Simulation summary

According to N12, CaYPt2(010) (Amm2) (9.6 Å film) (remark: doubtful: it includes the strain energy of another functional's geometry) has a surface energy γ of 1.29 J m⁻². According to DFT-r2SCAN, the (100) surface of Mg2C3 (C2/m) (18.6 Å film) has a surface energy γ of 1.84 J m⁻².